formula  system  functional  remark  reaction energy relative to isolated adsorbed species, without coadsorbate interactions [eV]
the reaction cyclo[C(CH2CH3)(O)CHCCHCH]* → cyclo[C(CH2CH3)(O)CHCCCH]* + H* on Ir(100)  -  optB88-vdW//rev-vdW-DF2  not checked against measurements  -0.04
reaction Rh(cod)* + O* → Rh(cyclo[CCH2CH2CHCHCH2CH2CH])* + OH* on Rh(100)  cod: 1,5-cyclooctadiene  rev-vdW-DF2  this method puts whole depositions too far uphill  -0.21
the reaction HCOOH* → COOH* + H* on Mo(110) precovered with 4.5 N(CH3)2 per nm²  1.12 nm² cell  r2SCAN+rVV10//rev-vdW-DF2  not checked against measurements; the layer rearranges into a higher form than its reference, and a lower one may exist  -0.80
the reaction Al(CH3CH(CH2)CH3)2(dmap)* → Al(CH3CH(CH2)CH3)2* + dmap* on Al-terminated Ni2Al3(10-11)  dmap: 1-dimethylamino-2-propoxide  optB88-vdW//rev-vdW-DF2  this method puts whole depositions too far uphill  -0.20